Crystal, Space group, System, Method, Result
LiZrPdAl, P-43m, -, DFT (PBEsol), formation energy -0.52 eV/atom
PtNiSi2, Pm, -1.6% biaxial strain in the (001) plane, DFT (r2SCAN), longest distance from Ni to its first shell of neighbours 2.863 Å; strain normal to the (001) plane 1.633 %
CoPtSe4, P2/m, -, hybrid DFT (HSE06), density of states within about 0.4 eV of the Fermi level 0.251 states/eV per atom
W2Mo2Se3Te5, P3m1, -3% biaxial strain in the (0001) plane, rev-vdW-DF2, electron effective mass 0.43 m_e